Relaxed structures from a DFT study of these cases:
- an N vacancy with added 2 F near the interface of Si3N4 on the polar faces of Al0.25Ga0.75N
- an N vacancy near the interface of Si3N4 on the polar faces of Al0.25Ga0.75N

They can include metastable forms and reference structures, such as a clean host or a free molecule. Learned potentials proposed many of the starting structures, and made any amorphous part.

A periodic cell (Al20F2Ga55H21N145Si50, charge +1), relaxed in r2SCAN:
293
Lattice="11.4786 0 0 -0.4415 11.4701 0 -0.3003 -0.2072 23.7841" pbc="T T T"
H 7.278 10.301 0.018
N 10.196 1.2 0.469
N 0.04 6.633 0.541
N 9.173 4.409 0.682
N 6.99 1.98 0.776
N 3.832 2.715 0.833
N 0.749 3.523 0.837
N 6.091 5.027 0.771
N 2.127 8.898 0.832
N 10.562 9.679 0.815
N 4.304 11.078 0.773
N 1.636 0.416 0.938
N 3.104 5.806 0.944
N 8.303 7.37 0.925
N 5.247 8.043 0.91
N 7.468 10.419 1.003
Ga 8.74 2.497 1.235
Al 0.406 1.678 1.345
Ga 10.139 7.857 1.331
Al 9.25 10.967 1.304
Ga 6.537 0.277 1.414
Ga 3.36 0.892 1.429
Ga 5.689 3.187 1.392
Ga 2.579 4.098 1.45
Ga 10.951 4.873 1.396
Ga 7.835 5.571 1.448
Al 4.765 6.27 1.446
Ga 1.793 7.05 1.365
Al 0.84 10.187 1.401
Ga 6.988 8.631 1.546
Ga 3.903 9.33 1.488
N 8.791 2.514 3.245
N 9.229 10.937 3.225
N 0.359 1.754 3.261
N 10.965 4.846 3.309
N 10.101 7.842 3.297
N 0.862 10.074 3.314
N 6.531 0.206 3.365
N 3.495 0.952 3.375
N 5.666 3.32 3.352
N 2.578 4.056 3.397
N 7.827 5.548 3.377
N 4.827 6.329 3.371
N 1.737 7.112 3.364
N 3.9 9.319 3.415
N 6.951 8.612 3.459
Ga 1.687 0.445 3.903
Ga 10.1 1.242 3.928
Ga 7.001 2.012 3.924
Ga 9.205 4.28 3.941
Al 3.043 5.829 3.912
Ga 10.549 9.652 3.919
Ga 3.905 2.752 3.973
Ga 0.808 3.516 3.953
Al 6.085 5.053 3.967
Ga -0.027 6.608 3.978
Ga 8.333 7.342 3.978
Al 5.215 8.078 4.009
Al 2.139 8.856 3.985
Ga 7.46 10.439 3.96
Ga 4.348 11.143 4.024
N 3.003 5.846 5.842
N 1.699 0.46 5.875
N 10.1 1.226 5.879
N 6.995 1.956 5.901
N 3.901 2.75 5.915
N 0.778 3.545 5.907
N 9.254 4.292 5.898
N 6.104 5.039 5.86
N -0.024 6.558 5.936
N 8.334 7.357 5.94
N 5.193 8.13 5.896
N 2.168 8.85 5.888
N 10.537 9.653 5.877
N 7.428 10.459 5.919
N 4.378 11.127 5.978
Al 6.552 0.214 6.529
Ga 3.46 0.963 6.542
Ga 0.388 1.736 6.539
Ga 8.77 2.486 6.515
Ga 5.669 3.248 6.525
Ga 2.575 4.049 6.503
Al 10.986 4.798 6.505
Ga 7.871 5.53 6.468
Ga 4.772 6.318 6.511
Al 1.729 7.096 6.482
Ga 10.136 7.875 6.502
Ga 6.965 8.663 6.482
Al 3.89 9.37 6.518
Ga 0.839 10.148 6.531
Ga 9.217 10.926 6.539
N 6.553 0.211 8.438
N 10.985 4.795 8.4
N 7.827 5.545 8.444
N 1.728 7.096 8.377
N 3.923 9.329 8.411
N 3.441 1.001 8.498
N 0.427 1.699 8.496
N 8.773 2.492 8.464
N 5.641 3.28 8.489
N 2.623 4.008 8.46
N 4.832 6.319 8.479
N 10.101 7.897 8.481
N 6.951 8.634 8.473
N 0.846 10.187 8.497
N 9.221 10.928 8.489
Ga 8.311 7.353 8.775
Ga 9.216 4.293 9.019
Al 6.095 5.025 9.036
Ga -0.027 6.586 9.008
Al 5.211 8.093 9.022
Al 1.732 0.459 9.131
Ga 6.992 1.995 9.093
Al 3.899 2.753 9.088
Ga 0.85 3.511 9.104
Ga 3.019 5.804 9.082
Ga 2.147 8.865 9.112
Ga 7.457 10.435 9.107
Ga 4.319 11.139 9.059
Ga 10.126 1.237 9.151
Ga 10.559 9.705 9.166
N 6.11 4.997 10.936
N -0.001 6.619 10.941
F 8.307 7.34 10.889
N 5.201 8.089 10.918
N 1.739 0.455 11.015
N 3.898 2.767 10.991
N 9.194 4.315 10.951
N 2.973 5.827 11.033
N 4.291 11.046 10.996
N 10.126 1.309 11.091
N 7.054 1.99 11.071
N 0.815 3.507 11.051
N 2.158 8.811 11.083
N 10.539 9.735 11.132
N 7.485 10.428 11.069
Ga 10.992 4.832 11.525
Ga 6.48 0.192 11.619
Al 8.822 2.543 11.595
Ga 5.643 3.192 11.641
Ga 4.765 6.265 11.565
Ga 6.814 8.785 11.645
Al 3.889 9.287 11.603
Ga 3.479 0.964 11.695
Ga 7.79 5.391 11.669
Al 1.707 7.062 11.673
Ga 10.387 7.977 11.68
Al 0.434 1.655 11.754
Ga 2.567 4.025 11.791
Ga 0.917 10.207 11.884
Ga 9.229 11.071 11.959
F 0.044 0.019 12.983
H 0.986 2.153 13.146
H 3.68 1.109 13.269
N 6.032 -0.015 13.433
N 8.972 2.941 13.395
N 5.025 6.079 13.449
N 6.985 8.224 13.409
N 10.821 5.182 13.459
N 8.124 5.768 13.475
N 1.401 7.144 13.546
N 10.015 7.805 13.49
N 4.073 8.669 13.551
N 5.549 3.135 13.72
N 2.922 4.295 13.667
N 8.935 0.032 13.768
N 1.615 9.807 13.812
H 0.009 4.516 13.883
H 4.283 9.605 13.943
H 6.519 3.375 13.96
Si 9.184 4.543 13.955
Si 8.412 7.416 13.995
Si 5.48 7.584 14.05
Si -0.184 6.806 14.14
Si 4.529 4.639 14.215
H 0.473 2.711 14.293
Si 2.402 8.331 14.322
Si 5.591 1.328 14.461
Si 8.832 1.649 14.527
Si 6.955 11.203 14.459
H 9.841 10.518 14.969
N 0.534 3.394 15.076
Si 2.157 3.906 15.142
Si 0.924 10.613 15.062
N 7.229 1.401 15.151
N 1.51 0.795 15.402
N 10.678 10.642 15.548
N 9.185 4.335 15.62
N 3.356 2.741 15.713
N 8.473 7.88 15.691
N 4.636 0.462 15.781
N 10.074 1.824 15.774
N 5.697 7.647 15.751
N 6.571 10.177 15.765
N 4.699 4.836 15.943
N -0.39 6.785 15.876
N 2.812 8.037 16.007
Si 10.583 3.45 16.057
Si -0.084 0.865 16.164
Si 3.02 1.183 16.158
H 9.04 5.133 16.224
N 1.945 5.265 16.266
Si 7.032 8.605 16.29
N 1.266 10.012 16.717
Si 4.533 3.346 16.844
Si 9.797 7.578 16.756
Si 4.378 7.926 16.755
Si 5.264 10.865 16.769
H 6.416 2.067 16.915
Si 0.49 5.739 17.026
Si 3.442 5.399 17.062
Si -0.347 10.195 17.206
Si 2.502 9.165 17.438
N 4.238 9.575 17.379
N 11.047 4.212 17.49
N 5.694 2.369 17.579
H 6.799 6.039 17.694
N 2.58 1.364 17.798
N 10.281 8.92 17.793
N -0.144 0.317 17.862
N 9.382 6.438 17.945
N 6.847 0.12 18.024
N 4.064 6.703 17.956
N 7.083 8.769 18.002
N 3.491 4.009 18.06
H 2.069 0.614 18.237
N 0.588 6.752 18.447
H 8.751 2.134 18.477
Si 7.912 5.989 18.655
Si 7.363 10.364 18.732
Si 2.662 2.745 18.803
Si 10.049 3.887 18.931
Si 5.915 1.28 19.005
N 9.634 2.203 18.979
N 8.347 4.429 19.206
Si 10.553 6.511 19.234
N 2.091 8.857 19.174
Si 10.351 0.688 19.291
N 8.972 10.675 19.357
Si 10.091 9.296 19.51
Si 6.495 8.129 19.573
Si 4.271 6.282 19.682
N 4.971 -0.056 19.804
N 1.283 3.036 19.824
Si 1.595 7.275 19.794
N 10.918 4.984 19.947
N 3.794 2.312 19.993
N 5.419 4.907 20.024
N 2.556 5.868 20.126
N 7.488 6.865 20.104
N 4.886 7.931 20.124
N 6.389 2.478 20.231
N 9.887 7.771 20.176
N 6.635 9.758 20.169
Si 7.102 4.044 20.302
N 2.134 0.323 20.361
N -0.037 9.895 20.44
Si 1.712 10.068 20.431
Si 1.117 4.661 20.476
Si 4.886 3.375 20.616
Si 3.768 0.746 20.652
Si 4.775 9.742 20.654
Si 1.122 1.603 20.911
N 10.982 0.939 20.997
H -0.394 10.708 20.96
Si 8.682 7.375 21.331
N 0.697 7.377 21.416
H 0.154 8.239 21.377
N 3.131 9.881 21.523
Si 7.252 10.101 21.771
N 8.36 0.289 22.009
N 7.344 4.322 22.039
N 0.771 4.836 22.189
N 9.539 6.035 22.223
N 8.2 8.754 22.177
H 7.554 0.837 22.335
N 4.065 0.943 22.331
N 4.505 3.652 22.273
N 5.524 10.152 22.257
Si 9.799 1.26 22.376
N 1.662 2.3 22.396
N 10.104 3.04 22.377
H 5.473 6.146 22.4
Si -0.168 6.248 22.505
Si 8.953 4.408 22.691
Si 5.762 4.754 22.801
Si 4.044 10.829 22.808
Si 3.42 2.416 22.897
Si 0.366 3.354 22.898
H 1.904 8.671 23.594
H 10.206 9.444 23.575
H 7.943 7.318 23.698
H 4.981 7.894 23.673

A periodic cell (Al20F2Ga55H21N145Si50, net moment 1 μB), relaxed in r2SCAN:
293
Lattice="11.4786 0 0 -0.4415 11.4701 0 -0.3003 -0.2072 23.7841" pbc="T T T"
H 7.271 10.309 0.015
N 10.198 1.197 0.463
N 0.043 6.635 0.532
N 9.171 4.41 0.673
N 6.986 1.981 0.767
N 3.828 2.717 0.829
N 0.747 3.522 0.832
N 6.088 5.029 0.764
N 2.123 8.9 0.833
N 10.56 9.681 0.814
N 4.301 11.079 0.77
N 1.633 0.417 0.935
N 3.099 5.807 0.934
N 8.301 7.373 0.916
N 5.242 8.043 0.904
N 7.466 10.422 0.999
Ga 8.737 2.496 1.236
Al 0.401 1.679 1.347
Ga 10.139 7.857 1.33
Al 9.248 10.969 1.306
Ga 6.535 0.28 1.416
Ga 3.355 0.894 1.431
Ga 5.686 3.187 1.391
Ga 10.949 4.875 1.395
Ga 7.835 5.574 1.443
Al 4.76 6.271 1.444
Ga 1.79 7.05 1.37
Al 0.836 10.189 1.405
Ga 2.575 4.101 1.452
Ga 6.984 8.633 1.544
Ga 3.898 9.331 1.489
N 8.785 2.514 3.243
N 9.225 10.938 3.225
N 0.354 1.756 3.263
N 5.656 3.321 3.347
N 10.963 4.847 3.306
N 10.098 7.843 3.293
N 0.857 10.076 3.317
N 6.524 0.207 3.363
N 3.487 0.955 3.376
N 2.571 4.06 3.4
N 7.82 5.549 3.368
N 4.818 6.331 3.366
N 1.734 7.114 3.368
N 3.893 9.321 3.415
N 6.943 8.615 3.454
Ga 1.679 0.447 3.911
Ga 10.093 1.243 3.934
Ga 6.994 2.015 3.923
Ga 9.202 4.283 3.939
Al 3.038 5.831 3.922
Ga 10.543 9.651 3.926
Ga 3.897 2.755 3.978
Ga 0.799 3.519 3.961
Al 6.078 5.055 3.961
Ga -0.035 6.608 3.985
Ga 8.329 7.344 3.978
Al 5.209 8.079 4.009
Al 2.133 8.858 3.99
Ga 7.455 10.44 3.963
Ga 4.341 11.145 4.024
N 6.091 5.039 5.848
N 1.689 0.463 5.885
N 10.095 1.225 5.892
N 6.982 1.959 5.897
N 3.886 2.752 5.921
N 0.77 3.548 5.92
N 9.255 4.293 5.892
N 2.996 5.848 5.852
N -0.03 6.559 5.944
N 8.327 7.358 5.931
N 5.183 8.131 5.894
N 2.161 8.855 5.894
N 10.535 9.651 5.886
N 7.42 10.462 5.922
N 4.366 11.13 5.978
Al 6.541 0.218 6.524
Ga 3.449 0.965 6.55
Ga 8.757 2.493 6.504
Ga 5.658 3.254 6.523
Ga 2.563 4.053 6.515
Al 10.978 4.804 6.519
Ga 7.863 5.53 6.46
Ga 4.772 6.32 6.518
Al 1.72 7.101 6.488
Ga 10.12 7.874 6.522
Ga 6.961 8.659 6.489
Al 3.886 9.372 6.518
Ga 0.831 10.152 6.546
Ga 9.212 10.917 6.545
Ga 0.382 1.74 6.552
N 6.529 0.221 8.431
N 10.981 4.803 8.428
N 7.809 5.519 8.4
N 1.72 7.108 8.385
N 3.918 9.337 8.412
N 3.42 1.005 8.514
N 0.415 1.71 8.531
N 8.748 2.5 8.455
N 5.612 3.276 8.482
N 2.602 4.015 8.483
N 4.827 6.319 8.492
N 10.09 7.91 8.497
N 6.936 8.641 8.463
N 0.85 10.205 8.525
N 9.215 10.916 8.51
Ga 8.286 7.342 8.838
Ga 9.189 4.305 9.011
Ga -0.041 6.613 9.024
Al 5.205 8.098 9.034
Ga 10.088 1.244 9.106
Ga 6.968 2.002 9.085
Al 3.88 2.755 9.091
Ga 0.833 3.526 9.129
Al 6.082 5.012 9.058
Ga 3.013 5.819 9.082
Ga 2.15 8.872 9.113
Ga 7.428 10.435 9.085
Ga 4.303 11.144 9.06
Al 1.722 0.472 9.164
Ga 10.572 9.715 9.214
F 7.376 6.83 10.592
N 5.164 8.117 10.927
F 8.804 8.356 10.894
N 3.843 2.752 10.993
N 9.164 4.324 10.951
N 5.988 4.868 10.965
N 2.954 5.845 11.036
N -0.002 6.675 10.961
N 4.252 11.069 11.012
N 1.716 0.523 11.093
N 10.071 1.322 11.052
N 7.025 1.993 11.07
N 0.79 3.532 11.134
N 2.178 8.828 11.092
N 7.413 10.485 11.055
N 10.704 9.92 11.267
Ga 10.944 4.901 11.527
Ga 6.446 0.204 11.598
Al 8.783 2.566 11.577
Ga 4.761 6.268 11.55
Ga 6.876 8.732 11.577
Al 3.905 9.298 11.617
Ga 3.476 0.99 11.715
Al 0.35 1.738 11.651
Ga 5.584 3.145 11.65
Ga 7.681 5.311 11.684
Al 1.705 7.083 11.681
Ga 10.46 8.107 11.739
Ga 2.578 4.066 11.781
Ga 9.151 11.06 11.78
Ga 1.04 10.226 11.896
H 0.232 1.541 13.23
H 3.779 1.146 13.305
N 6.086 0.002 13.431
N 8.937 2.96 13.387
N 5.024 6.098 13.446
N 6.997 8.246 13.389
N 10.814 5.206 13.462
N 8.116 5.781 13.459
N 10.029 7.819 13.521
N 1.404 7.175 13.554
N 4.075 8.695 13.562
N 5.55 3.127 13.731
N 2.942 4.285 13.658
N 9.014 0.023 13.827
N 1.624 9.861 13.836
H 6.529 3.362 13.934
H 0.005 4.528 13.865
Si 9.182 4.569 13.942
Si 8.417 7.428 13.98
Si 5.493 7.607 14.032
H 4.288 9.625 13.963
Si 4.547 4.651 14.21
Si -0.182 6.827 14.152
H 0.442 2.651 14.298
Si 2.404 8.361 14.329
Si 5.56 1.334 14.447
H 9.316 10.997 14.371
Si 6.95 11.212 14.499
Si 8.823 1.738 14.58
N 0.548 3.391 15.008
N 7.236 1.406 15.145
Si 2.171 3.898 15.126
Si 0.908 10.613 15.12
N 1.519 0.816 15.38
N 10.677 10.646 15.53
N 9.206 4.334 15.607
N 3.37 2.737 15.707
N 5.701 7.659 15.74
N 8.469 7.858 15.691
N 4.644 0.454 15.78
N 10.087 1.844 15.775
N 6.588 10.178 15.781
N 4.708 4.838 15.939
N -0.376 6.787 15.884
Si 10.618 3.459 16.037
N 2.815 8.043 16.011
Si -0.108 0.809 16.137
Si 3.015 1.18 16.152
H 9.051 5.123 16.221
N 1.95 5.255 16.249
Si 7.043 8.593 16.293
Si 9.804 7.588 16.75
Si 4.382 7.926 16.746
Si 4.54 3.346 16.838
N 1.291 10.025 16.757
Si 5.266 10.862 16.783
H 6.422 2.066 16.918
Si 0.504 5.746 17.022
Si 3.446 5.397 17.053
Si -0.363 10.2 17.154
N 4.253 9.568 17.388
N 11.074 4.21 17.476
Si 2.515 9.162 17.459
N 5.698 2.367 17.577
H 6.813 6.043 17.687
N 2.584 1.359 17.794
N 10.297 8.918 17.789
N -0.149 0.317 17.858
N 9.396 6.436 17.938
N 4.067 6.701 17.948
N 6.853 0.122 18.027
N 7.09 8.766 18.003
N 3.494 4.007 18.051
H 2.028 0.625 18.204
N 0.607 6.749 18.447
H 8.739 2.141 18.509
Si 7.926 5.991 18.648
Si 7.373 10.362 18.734
Si 2.669 2.74 18.796
Si 10.06 3.885 18.916
Si 5.915 1.28 19.008
N 9.641 2.205 18.976
N 8.355 4.428 19.194
Si 10.566 6.513 19.228
N 2.111 8.847 19.19
Si 10.36 0.686 19.278
N 8.978 10.672 19.357
Si 10.108 9.297 19.496
Si 6.502 8.126 19.573
Si 4.278 6.278 19.676
N 4.976 -0.06 19.803
N 1.294 3.032 19.82
Si 1.607 7.269 19.801
N 10.928 4.98 19.933
N 3.811 2.306 19.977
N 5.426 4.904 20.012
N 2.568 5.862 20.126
N 7.498 6.862 20.098
N 4.894 7.925 20.122
N 6.4 2.479 20.227
N 9.898 7.772 20.169
N 6.639 9.756 20.168
Si 7.11 4.047 20.295
N 2.141 0.321 20.36
N -0.027 9.89 20.444
Si 1.718 10.066 20.433
Si 1.124 4.655 20.473
Si 3.773 0.745 20.648
Si 4.894 3.373 20.612
Si 4.78 9.74 20.655
Si 1.124 1.598 20.906
N 10.987 0.936 20.989
H -0.387 10.705 20.96
Si 8.694 7.374 21.325
N 0.706 7.37 21.412
H 0.166 8.235 21.373
N 3.137 9.881 21.524
Si 7.259 10.099 21.77
N 8.364 0.287 22.005
N 7.346 4.325 22.03
N 0.774 4.831 22.182
N 9.546 6.032 22.211
N 8.204 8.751 22.169
H 7.562 0.832 22.343
N 4.071 0.945 22.325
N 4.506 3.651 22.265
N 5.528 10.152 22.254
Si 9.808 1.254 22.375
N 1.666 2.299 22.389
N 10.106 3.037 22.37
H 5.471 6.142 22.387
Si -0.162 6.245 22.503
Si 8.956 4.406 22.687
Si 5.763 4.754 22.797
Si 4.048 10.831 22.809
Si 3.42 2.416 22.895
Si 0.367 3.35 22.895
H 1.897 8.672 23.595
H 10.209 9.45 23.573
H 7.941 7.324 23.689
H 4.974 7.896 23.668

A periodic cell (Al20F2Ga55H21N145Si50, net moment 1 μB), relaxed in r2SCAN:
293
Lattice="11.4786 0 0 -0.4415 11.4701 0 -0.3003 -0.2072 23.7841" pbc="T T T"
H 7.269 10.31 0.015
N 10.198 1.197 0.463
N 0.043 6.635 0.532
N 9.171 4.41 0.673
N 6.986 1.981 0.767
N 3.828 2.717 0.829
N 0.747 3.522 0.832
N 6.088 5.029 0.764
N 2.123 8.9 0.833
N 10.56 9.681 0.814
N 4.301 11.079 0.77
N 1.633 0.417 0.935
N 3.1 5.807 0.934
N 8.301 7.373 0.916
N 5.242 8.043 0.904
N 7.465 10.421 0.999
Ga 8.737 2.496 1.236
Al 0.401 1.679 1.347
Ga 10.139 7.857 1.33
Al 9.247 10.969 1.305
Ga 6.535 0.28 1.417
Ga 3.356 0.894 1.431
Ga 5.686 3.187 1.391
Ga 10.949 4.875 1.395
Ga 7.835 5.574 1.444
Al 4.76 6.271 1.444
Ga 1.79 7.05 1.37
Al 0.836 10.189 1.406
Ga 2.575 4.101 1.452
Ga 6.984 8.632 1.543
Ga 3.898 9.331 1.488
N 8.785 2.514 3.243
N 9.225 10.938 3.224
N 0.354 1.756 3.263
N 5.656 3.321 3.347
N 10.963 4.847 3.306
N 10.098 7.843 3.293
N 0.857 10.076 3.317
N 6.524 0.207 3.364
N 3.487 0.955 3.376
N 2.571 4.06 3.4
N 7.82 5.549 3.368
N 4.818 6.331 3.366
N 1.734 7.114 3.368
N 3.893 9.321 3.414
N 6.943 8.614 3.453
Ga 1.679 0.447 3.911
Ga 10.093 1.243 3.934
Ga 6.994 2.015 3.924
Ga 9.202 4.282 3.939
Al 3.038 5.831 3.922
Ga 10.543 9.651 3.926
Ga 3.896 2.755 3.978
Ga 0.799 3.519 3.961
Al 6.078 5.055 3.962
Ga -0.035 6.608 3.985
Ga 8.329 7.344 3.978
Al 5.209 8.079 4.009
Al 2.133 8.858 3.99
Ga 7.455 10.44 3.963
Ga 4.341 11.145 4.024
N 6.091 5.039 5.848
N 1.689 0.463 5.885
N 10.095 1.225 5.892
N 6.981 1.959 5.897
N 3.886 2.752 5.921
N 0.769 3.548 5.92
N 9.255 4.293 5.892
N 2.996 5.848 5.852
N -0.03 6.559 5.944
N 8.327 7.358 5.931
N 5.183 8.131 5.894
N 2.161 8.855 5.894
N 10.535 9.651 5.885
N 7.42 10.462 5.922
N 4.366 11.13 5.978
Al 6.54 0.218 6.524
Ga 3.449 0.965 6.55
Ga 8.757 2.494 6.504
Ga 5.658 3.254 6.523
Ga 2.563 4.053 6.515
Al 10.978 4.804 6.519
Ga 7.863 5.53 6.46
Ga 4.771 6.32 6.518
Al 1.72 7.101 6.488
Ga 10.12 7.874 6.522
Ga 6.961 8.659 6.489
Al 3.886 9.372 6.518
Ga 0.831 10.152 6.546
Ga 9.212 10.917 6.545
Ga 0.382 1.74 6.552
N 6.529 0.221 8.431
N 10.981 4.803 8.428
N 7.809 5.519 8.4
N 1.72 7.108 8.385
N 3.918 9.337 8.412
N 3.42 1.005 8.514
N 0.415 1.71 8.53
N 8.748 2.5 8.455
N 5.612 3.276 8.482
N 2.602 4.015 8.483
N 4.827 6.32 8.492
N 10.09 7.91 8.496
N 6.936 8.641 8.463
N 0.85 10.205 8.524
N 9.215 10.916 8.509
Ga 8.286 7.342 8.839
Ga 9.189 4.306 9.011
Ga -0.041 6.613 9.024
Al 5.205 8.098 9.034
Ga 10.088 1.244 9.105
Ga 6.968 2.002 9.085
Al 3.88 2.756 9.091
Ga 0.833 3.526 9.129
Al 6.081 5.012 9.058
Ga 3.012 5.819 9.082
Ga 2.15 8.872 9.113
Ga 7.428 10.435 9.085
Ga 4.303 11.144 9.06
Al 1.722 0.472 9.163
Ga 10.572 9.715 9.214
F 7.376 6.83 10.594
N 5.163 8.118 10.927
F 8.805 8.357 10.892
N 3.843 2.752 10.993
N 9.164 4.324 10.951
N 5.988 4.868 10.965
N 2.954 5.845 11.036
N -0.002 6.675 10.961
N 4.252 11.069 11.012
N 1.716 0.523 11.092
N 10.071 1.322 11.052
N 7.025 1.993 11.07
N 0.79 3.532 11.134
N 2.178 8.828 11.092
N 7.413 10.485 11.055
N 10.704 9.92 11.267
Ga 10.944 4.901 11.527
Ga 6.446 0.204 11.598
Al 0.35 1.738 11.65
Al 8.783 2.566 11.577
Ga 4.761 6.268 11.55
Ga 6.876 8.732 11.576
Al 3.905 9.298 11.617
Ga 3.476 0.99 11.716
Ga 5.584 3.145 11.65
Ga 7.681 5.311 11.685
Al 1.705 7.083 11.681
Ga 10.46 8.107 11.739
Ga 2.578 4.066 11.781
Ga 9.151 11.06 11.78
Ga 1.04 10.226 11.896
H 0.231 1.541 13.229
H 3.776 1.146 13.305
N 6.087 0.003 13.431
N 8.937 2.96 13.387
N 5.024 6.098 13.446
N 6.997 8.246 13.389
N 10.815 5.207 13.462
N 8.116 5.781 13.46
N 10.029 7.819 13.521
N 1.404 7.175 13.554
N 4.075 8.695 13.562
N 5.551 3.128 13.732
N 2.942 4.285 13.659
N 9.014 0.024 13.828
N 1.624 9.861 13.836
H 6.529 3.363 13.934
H 0.005 4.528 13.865
Si 9.182 4.569 13.943
Si 8.417 7.428 13.98
Si 5.494 7.607 14.032
H 4.288 9.625 13.963
Si 4.547 4.651 14.21
Si -0.182 6.828 14.152
H 0.442 2.652 14.298
Si 2.404 8.361 14.329
Si 5.562 1.335 14.448
H 9.316 10.996 14.371
Si 6.951 11.213 14.499
Si 8.824 1.738 14.58
N 0.549 3.391 15.008
N 7.237 1.407 15.145
Si 2.171 3.898 15.126
Si 0.908 10.614 15.121
N 1.52 0.816 15.381
N 10.678 10.647 15.53
N 9.207 4.334 15.607
N 3.37 2.738 15.707
N 5.701 7.659 15.74
N 8.469 7.858 15.691
N 4.645 0.455 15.78
N 10.088 1.844 15.776
N 6.589 10.178 15.781
N 4.708 4.838 15.939
N -0.376 6.788 15.884
Si 10.619 3.46 16.038
N 2.815 8.043 16.011
Si -0.107 0.809 16.137
Si 3.016 1.18 16.152
H 9.05 5.123 16.221
N 1.95 5.256 16.249
Si 7.044 8.594 16.293
Si 9.805 7.588 16.75
Si 4.383 7.927 16.746
Si 4.541 3.347 16.839
N 1.291 10.024 16.757
Si 5.267 10.862 16.783
H 6.423 2.067 16.919
Si 0.505 5.747 17.022
Si 3.446 5.397 17.053
Si -0.362 10.201 17.155
N 4.253 9.569 17.388
N 11.075 4.21 17.476
Si 2.515 9.162 17.46
N 5.698 2.368 17.577
H 6.813 6.044 17.687
N 2.586 1.359 17.794
N 10.298 8.918 17.789
N -0.148 0.318 17.858
N 9.396 6.436 17.938
N 4.067 6.701 17.948
N 6.854 0.122 18.027
N 7.091 8.767 18.003
N 3.494 4.008 18.051
H 2.031 0.624 18.205
N 0.607 6.749 18.447
H 8.739 2.142 18.509
Si 7.926 5.991 18.648
Si 7.373 10.362 18.734
Si 2.669 2.74 18.795
Si 10.06 3.885 18.916
Si 5.915 1.28 19.008
N 9.641 2.206 18.975
N 8.355 4.429 19.195
Si 10.567 6.514 19.228
N 2.111 8.848 19.19
Si 10.361 0.686 19.278
N 8.978 10.672 19.356
Si 10.108 9.298 19.497
Si 6.503 8.127 19.572
Si 4.278 6.279 19.676
N 4.976 -0.059 19.803
N 1.294 3.032 19.819
Si 1.607 7.269 19.801
N 10.928 4.981 19.933
N 3.811 2.307 19.977
N 5.426 4.904 20.012
N 2.568 5.862 20.126
N 7.499 6.863 20.098
N 4.895 7.925 20.122
N 6.401 2.479 20.227
N 9.898 7.773 20.169
N 6.639 9.756 20.168
Si 7.11 4.047 20.295
N 2.141 0.321 20.36
N -0.027 9.891 20.445
Si 1.719 10.066 20.433
Si 1.124 4.655 20.473
Si 3.773 0.745 20.648
Si 4.895 3.373 20.611
Si 4.781 9.74 20.655
Si 1.125 1.598 20.906
N 10.987 0.936 20.989
H -0.387 10.705 20.961
Si 8.695 7.375 21.324
N 0.707 7.37 21.412
H 0.166 8.235 21.372
N 3.138 9.881 21.525
Si 7.26 10.1 21.769
N 8.365 0.287 22.004
N 7.346 4.325 22.03
N 0.774 4.831 22.182
N 9.546 6.032 22.211
N 8.205 8.751 22.169
H 7.562 0.832 22.343
N 4.071 0.946 22.325
N 4.506 3.651 22.265
N 5.529 10.153 22.254
Si 9.808 1.255 22.375
N 1.667 2.299 22.389
N 10.107 3.038 22.369
H 5.47 6.142 22.389
Si -0.162 6.245 22.503
Si 8.956 4.406 22.686
Si 5.763 4.754 22.797
Si 4.048 10.831 22.808
Si 3.42 2.416 22.895
Si 0.367 3.351 22.895
H 1.896 8.672 23.595
H 10.21 9.45 23.574
H 7.942 7.322 23.689
H 4.974 7.895 23.667
